DFT results

| Crystal | Symmetry | Method | net magnetic moment μ [μB per atom] |
|---|---|---|---|
| MnCr2TiSe6 | R3 | r²SCAN | 0.10 |
| Cr4AgZnTe8 | F-43m | GGA-PBEsol | 0.81 |